Simulation summary

We ran r2SCAN on orthorhombic La2Pt5Zn5 [No. 47] and found that its width of hyperbolic range is 0.00 eV and its mean interband ε2 from 800 to 2500 nm is 39.